{"formula": "Ag_5 cluster on the clean RuAl(110) surface", "case": "lowest form found, unreacted with the surface", "xc": "r²SCAN+rVV10", "remark": "this method missed its lab check; the program warned about an electronic state; the slab's magnetism may be an artefact", "binding energy per atom against isolated adatoms (positive if bound) [eV]": 0.30, "energy to detach one atom as an isolated adatom [eV]": 0.46, "energy per atom relative to the bulk metal [eV]": 0.09, "binding energy per atom against free atoms (positive if bound) [eV]": 3.08, "energy to split into adsorbed clusters of 3 and 2 atoms [eV]": 0.62}
{"formula": "Co_3 cluster on α-cristobalite SiO₂(101) (4.9 Si-H/nm²)", "case": "lowest form found, unreacted with the surface", "xc": "DFT (PBEsol)", "remark": "the same calculation in r2SCAN+rVV10 missed its lab check; rests on an intact structure that is metastable against reacting with the surface; the flat form may be barely stable, or a saddle; the heaped form may be barely stable, or a saddle", "binding energy per atom against isolated adatoms (positive if bound) [eV]": 2.48, "energy to detach one atom as an isolated adatom [eV]": 3.98, "energy per atom relative to the bulk metal [eV]": 2.92, "binding energy per atom against free atoms (positive if bound) [eV]": 2.90}
{"formula": "cluster of 4 Sb atoms on a MoTe₂ monolayer", "case": "lowest form found, unreacted with the surface", "xc": "r²SCAN+rVV10", "remark": "this method missed its lab check", "binding energy per atom against isolated adatoms (positive if bound) [eV]": 2.01, "energy to detach one atom as an isolated adatom [eV]": 3.35, "binding energy per atom against free atoms (positive if bound) [eV]": 2.41, "energy to split into adsorbed clusters of 2 and 2 atoms [eV]": 3.23}
{"formula": "Bi_3 cluster on the clean GaN(101̄0) surface", "case": "lowest form found, unreacted with the surface", "xc": "DFT (PBEsol)", "remark": "the same calculation in r2SCAN+rVV10 missed its lab check", "binding energy per atom against isolated adatoms (positive if bound) [eV]": 0.74, "energy to detach one atom as an isolated adatom [eV]": 0.61, "binding energy per atom against free atoms (positive if bound) [eV]": 2.94}